Calculated properties

Compound & System & Method & Remark & I_IR per cell (E ⊥ surface) [km/mol] \\
\hline
hydroxylated (101) face of α-cristobalite SiO2 with 4.9 OH nm⁻² present as single silanols & band of the Hf-Cl stretch of Cl bonded to Hf (2 modes per cell) at the reacting site after the step O-HfCl3* + H2O2 → O-HfCl2(OOH)* + HCl (earlier: HfCl4 binds at O-H and loses Cl as HCl), 1.6 nm² cell & DFT (PBEsol) & not checked against measurements; the product may have lower forms; less sure, as it couples to atoms that were held & 37 \\